First-principles data

AlAu2HgSc4 (C2/m) by DFT (r2SCAN) -> DOS near EF (about ±0.4 eV) 0.686 states/eV per atom
CoGe3Pd3Zr2 (Amm2) by DFT (r2SCAN) -> DOS near EF (about ±0.4 eV) 0.605 states/eV per atom
PSSc4Se2 (P2/m), Se_{S}[0] defect, 32-atom cell by r2SCAN+SOC -> DOS near EF (about ±0.4 eV) 0.452 states/eV per atom
AlNbRu2 (Fm-3m) by WC -> DOS near EF (about ±0.4 eV) 0.128 states/eV per atom
GdCuO3 (R-3c), Cd substituting for Cu, 1 in 8 by DFT (r2SCAN) (remark: doubtful: the cells may be in different spin or electronic states, so their differences needn't come from the stated change) -> DOS near EF (about ±0.4 eV) 0.127 states/eV per atom, electron spin polarization in an energy window around EF 38.46 %, total spin magnetic moment of the cell 57 Bohr magnetons
ScIr2In (Fm-3m), Sn substituting for In, 1 in 8 by r2SCAN+SOC -> DOS near EF (about ±0.4 eV) 0.430 states/eV per atom
Al2LaPd4 (I4/mmm) by vdW-DF2 -> DOS near EF (about ±0.4 eV) 0.440 states/eV per atom
AsCo5Cr (P4/mmm), Co_{Cr}[0] defect, 28-atom cell by MS-PBEl (remark: doubtful) -> DOS near EF (about ±0.4 eV) 0.825 states/eV per atom, electron spin polarization in an energy window around EF -60.17 %, total spin magnetic moment of the cell 14.65 Bohr magnetons, largest single-site spin moment (m_max) 2.105 Bohr magnetons